DFT results

compound	space group	functional	mass per unit volume [g/cm³]	energy above the lowest-energy combination of other phases [meV/atom]	atomisation energy per atom [eV atom⁻¹]	density of states at the Fermi level [per eV per atom]
cubic lanthanum zinc telluride La4ZnTe3	No. 221	r²SCAN+rVV10	6.29	34	4.69	0.59